Relaxed structures from a DFT study of an O vacancy near the interface of amorphous La2O3 on amorphous SiO2

They can include metastable forms and reference structures, such as a clean host or a free molecule. Learned potentials proposed many of the starting structures, and made any amorphous part.

A periodic cell (La72O247Si70), relaxed in HSE06:
389
Lattice="11 11 0 -11 11 0 0 0 26.0342" pbc="T T T"
Si 1.342 3.886 0.077
La -6.096 10.434 0.095
La 4.901 10.435 0.106
Si 1.346 14.88 0.05
O -5.322 8.104 0.257
O 5.674 8.104 0.272
O 0.97 8.182 0.33
O 0.998 19.18 0.311
La -9.675 11.874 0.47
La 1.325 11.873 0.465
O -3.593 10.801 0.615
O 7.403 10.798 0.6
La -2.3 3.003 0.776
O -1.027 11.395 0.848
O 9.966 11.408 0.834
La -2.288 14.011 0.784
O 0.098 14.236 0.848
O 2.704 14.347 0.838
O 0.093 3.259 0.887
O 2.704 3.347 0.852
La -0.682 6.459 0.909
La -0.682 17.475 0.89
O -7.985 10.493 1.092
O 3.014 10.498 1.111
La 2.804 7.017 1.397
La 2.803 17.983 1.39
O 6.091 14.282 1.543
O -4.925 14.297 1.567
O -2.211 4.953 2.198
O -2.204 15.953 2.206
O -1.509 8.221 2.543
La -3.75 8.984 2.502
La 7.242 8.99 2.52
O -5.623 10.576 2.452
O 5.378 10.574 2.463
O -1.524 19.21 2.52
O 0.909 6.14 2.587
O 0.897 17.13 2.575
La -4.53 5.317 2.8
La -4.52 16.33 2.81
O 4.115 5.719 2.93
O -9.714 11.912 2.943
O 1.285 11.945 2.945
O -2.41 13.048 2.855
O 8.589 13.044 2.851
O 4.098 16.672 2.926
La 2.746 3.836 3.335
La -0.943 11.061 3.306
La 10.061 11.053 3.29
La 2.713 14.795 3.339
O -8.192 8.276 3.359
O 2.784 8.297 3.38
La -4.666 12.549 3.413
La 6.337 12.552 3.416
La -7.879 10.578 3.462
La 3.109 10.613 3.485
O -4.628 7.475 4.023
O 6.382 7.486 4.055
O -6.925 13.236 4.12
O 4.066 13.198 4.093
La -1.391 3.884 4.213
La 0.16 7.559 4.21
La -1.422 14.88 4.237
La 0.117 18.519 4.206
O -3.064 10.217 4.369
O 7.945 10.215 4.388
O -4.044 4.085 4.563
O -4.029 15.097 4.574
O 0.991 3.667 4.845
O 0.371 9.819 4.846
O 0.329 20.768 4.819
La -7.012 7.089 4.944
O 0.965 14.652 4.874
O -0.878 1.634 5.045
La 4.001 7.12 4.955
O -0.912 12.634 5.068
O 3.567 4.902 5.607
O -1.009 5.773 5.623
O 3.544 15.87 5.608
O -1.051 16.779 5.647
La 1.258 1.537 5.74
O -4.634 12.454 5.717
O 6.366 12.451 5.727
La 1.216 12.517 5.785
O -8.031 10.733 5.952
O 2.988 10.739 6.011
O 1.76 18.306 6.036
O 1.778 7.332 6.06
La -3.653 8.518 6.082
La 7.357 8.522 6.119
La -5.663 14.468 6.183
La 5.332 14.463 6.182
La -2.553 11.966 6.511
La 8.47 11.95 6.479
La 1.411 5.117 6.749
O -5.804 8.158 6.836
La 1.405 16.104 6.763
O 5.206 8.173 6.87
La 1.325 9.422 7.029
La 1.298 20.413 6.977
O -2.285 3.045 7.59
O -3.692 10.274 7.628
O 7.322 10.291 7.649
O -2.324 14.062 7.622
O 1.434 2.759 7.712
La -2.23 5.559 7.746
La -6.185 10.522 7.686
La 4.826 10.54 7.712
O -0.465 10.961 7.688
O 10.521 10.951 7.686
O 1.421 13.749 7.746
O -2.28 7.848 7.82
La -2.25 16.56 7.777
O -2.284 18.851 7.88
O -4.748 4.906 8.056
O -4.757 15.918 8.094
O -6.015 13.008 8.269
O 4.981 13.003 8.279
O -0.113 5.234 8.583
O -8.215 9.84 8.596
O -0.13 16.222 8.616
O 2.798 9.852 8.685
O 2.892 5.416 8.824
O 2.884 16.394 8.817
La -6.179 6.78 9.032
La 4.814 6.781 9.052
La -0.471 2.849 9.22
La -1.75 9.718 9.159
La 9.273 9.742 9.188
La -0.482 13.859 9.247
La -7.872 13.945 9.336
La -4.035 13.922 9.3
La 6.997 13.917 9.255
La 3.136 13.947 9.358
O -5.842 9.121 9.778
O 5.183 9.12 9.845
O -2.145 12.358 10.038
O -2.436 4.486 10.119
O 8.87 12.337 10.054
O -2.467 15.467 10.187
La 1.15 6.116 10.41
La 1.166 17.093 10.422
O 0 8.476 10.485
O 0.125 19.54 10.515
O 1.135 3.726 10.699
O 1.16 14.685 10.736
La -8.184 9.794 10.815
O -8.448 12.22 10.814
La 2.929 9.825 10.896
O 2.664 12.216 10.9
O 6.106 6.522 11.136
O -4.872 6.576 11.089
O 3.194 7.244 11.132
O 3.192 18.241 11.095
O -2.544 9.825 11.425
O 8.504 9.802 11.48
O -6.885 14.709 11.526
O 4.18 14.796 11.491
O -4.574 13.248 11.614
O 6.536 13.395 11.564
La 6.392 8.808 11.708
La -4.663 8.851 11.669
La -2.976 5.343 12.094
La -2.485 12.139 12.218
La 8.536 12.123 12.232
La -3.027 16.307 12.156
O -6.284 10.425 12.424
O 4.899 10.525 12.444
Si -5.715 14.028 12.446
Si 5.392 14.171 12.388
La 1.947 2.596 12.5
O -0.304 6.273 12.621
La -0.739 8.746 12.63
La 2.021 13.589 12.559
O -0.262 17.264 12.617
La -0.658 19.736 12.674
La 4.247 6.032 12.768
La 4.257 17.088 12.758
O -0.077 1.524 12.862
O 1.554 9.699 13.034
O -9.37 9.768 12.992
O 0.035 12.487 12.987
O -2.193 3.383 13.242
O 1.949 5.029 13.222
O -5.073 15.302 13.203
O 6 15.447 13.161
O -2.804 7.585 13.349
O -2.153 14.378 13.258
O 1.99 16.031 13.253
O -6.585 12.943 13.397
O 4.618 13.086 13.37
O -2.773 18.545 13.372
Si -6.514 11.307 13.743
Si 4.757 11.486 13.706
Si 0.58 5.636 13.823
Si 0.618 16.652 13.832
O 5.723 7.621 13.88
O -5.305 7.669 13.863
O -1.482 10.726 13.986
O 9.75 10.642 14.078
Si -0.255 0.861 14.346
Si -8.685 10.341 14.333
O 3.337 11.209 14.441
Si -0.38 11.813 14.411
Si 2.054 10.201 14.469
Si -3.861 7.73 14.576
Si 7.165 7.717 14.595
O 6.097 11.36 14.642
Si -1.547 3.509 14.702
O -0.285 4.546 14.668
O -5.159 11.217 14.686
Si -1.517 14.526 14.723
O -0.25 15.566 14.69
O 1.011 17.928 14.842
O 0.968 6.845 14.897
O -9.765 11.451 14.951
O -0.967 2.071 15.225
O 0.886 11.105 15.178
O 2.529 8.904 15.334
O -8.407 9.02 15.287
O 7.364 9.162 15.327
O -1.002 13.079 15.276
O 3.537 6.36 15.415
O -3.67 9.145 15.367
O 3.547 17.427 15.411
O -2.723 4.075 15.697
O -3.554 6.58 15.688
Si 2.243 7.375 15.728
O -2.691 15.118 15.702
O -3.538 17.61 15.75
Si 2.277 18.486 15.684
Si -4.378 10.481 15.906
Si 6.719 10.518 15.89
O -5.323 15.793 16.193
O 5.641 15.808 16.206
Si -3.746 5.138 16.367
Si -3.725 16.152 16.395
Si 4.259 5.437 16.599
O -3.271 11.457 16.591
Si 4.229 16.478 16.599
O 7.827 11.4 16.675
O 5.494 10.201 16.894
O 3.154 4.314 16.972
O -5.506 10.13 17.006
O 3.101 15.37 16.966
O 2.1 7.357 17.343
O 2.094 18.473 17.295
O 1.011 2.888 17.736
O 0.971 13.891 17.702
O 4.491 6.441 17.846
Si -2.733 12.148 17.948
O 4.45 17.476 17.853
O -3.377 5.162 17.96
Si 8.315 12.155 18.013
O -1.124 12.337 18.037
O -3.383 16.152 17.991
O -1.078 1.344 18.089
Si 2.419 3.534 18.183
O -3.442 13.584 18.187
O 7.599 13.595 18.179
Si 2.377 14.54 18.156
Si 3.339 7.448 18.399
Si 5.206 9.883 18.443
Si 3.288 18.476 18.403
O 3.923 8.927 18.538
Si -5.807 9.849 18.555
O -7.558 13.368 18.622
O 3.411 13.371 18.56
Si -0.217 2.553 18.743
O -7.117 8.933 18.651
Si -0.248 13.525 18.712
O -1.203 3.836 18.885
Si -2.823 3.945 18.875
O -1.232 14.803 18.904
Si -2.85 14.919 18.899
O 6.532 9.17 19.081
O -4.515 9.108 19.228
O -3.131 11.274 19.228
O 4.857 11.255 19.228
O -6.136 11.241 19.312
O 7.894 11.348 19.334
O 2.005 4.524 19.405
O 1.957 15.479 19.415
Si 3.783 12.333 19.74
O 2.858 6.945 19.828
Si -7.214 12.323 19.803
O 2.744 17.918 19.787
Si -3.369 9.928 20.039
Si 7.622 9.932 20.014
O 0.374 2.172 20.21
O 9.06 9.217 20.245
O 2.46 11.556 20.247
O 0.359 13.122 20.166
O -1.934 9.212 20.268
O -8.554 11.56 20.28
O -3.316 4.063 20.408
O -3.352 15.029 20.43
Si 2.532 5.542 20.541
Si 2.477 16.521 20.532
O 4.411 13.222 20.939
O -6.594 13.203 21.013
O 3.878 4.859 21.103
Si -9.886 12.021 21.09
Si 1.128 12.005 21.062
O 3.844 15.868 21.086
O 0.338 8.191 21.217
O 0.096 10.782 21.176
O 0.336 19.211 21.206
O 0.069 21.807 21.175
Si -0.715 9.406 21.34
Si -0.727 20.419 21.326
O 6.856 10.183 21.404
O -4.054 10.315 21.442
O 1.511 5.934 21.744
O 1.473 16.927 21.746
Si 4.409 14.565 21.835
Si -6.593 14.561 21.881
Si -3.524 3.83 21.986
Si -3.537 14.81 22.013
O 2.873 8.104 22.238
Si 1.35 18.487 22.244
O 2.878 19.078 22.209
Si 1.356 7.484 22.26
O 5.894 14.889 22.326
O -5.111 14.876 22.39
O -9.361 12.565 22.523
O 1.653 12.562 22.491
O -3.002 13.357 22.525
O 8.017 13.379 22.5
O -2.838 5.013 22.822
O -1.412 9.42 22.784
O -2.836 15.999 22.83
O -1.438 20.424 22.763
Si -4.667 10.125 22.89
Si 6.316 10.107 22.89
O -6.215 9.684 22.98
O 4.766 9.7 23.063
O 3.53 14.325 23.173
O -7.5 14.354 23.205
Si -7.108 8.394 23.408
Si 3.88 8.393 23.448
O 6.387 11.557 23.597
O -3.815 9.027 23.707
O 7.179 9.034 23.73
O -4.633 11.543 23.67
Si 2.474 13.194 23.75
O 0.858 18.793 23.747
O -6.093 7.213 23.807
O 4.902 7.21 23.82
O 0.853 7.773 23.762
Si -8.541 13.205 23.775
Si -2.237 8.712 23.948
Si -3.455 12.658 23.928
Si 7.554 12.667 23.895
Si -2.241 19.715 23.941
O -1.995 7.138 24.021
O -1.998 18.14 24.008
Si -2.69 5.69 24.282
Si -2.691 16.693 24.283
O -2.208 11.873 24.621
O 8.788 11.877 24.605
O 1.358 2.99 24.688
O 1.379 13.995 24.655
O -7.928 8.747 24.774
O 3.057 8.713 24.82
O 0.959 10.342 24.767
O -10.041 10.354 24.767
O -7.63 12.349 24.794
O 3.371 12.337 24.781
O 6.969 13.724 24.929
Si 1.37 19.847 24.939
O -4.133 5.986 24.99
Si 1.353 8.833 24.954
O -4.024 13.724 24.961
O -4.131 16.992 24.996
O -1.802 4.912 25.331
Si -5.487 6.841 25.29
Si 5.513 6.841 25.303
O -1.801 15.922 25.335
O -1.833 9.314 25.385
O 9.181 9.319 25.373
La -6.152 14.498 25.744
La 4.849 14.494 25.731
Si -2.166 10.828 25.912
Si 8.831 10.832 25.897
O 1.343 16.455 25.934
O 1.35 5.46 25.951
O 4.537 5.774 26.011
O 4.536 16.773 25.996
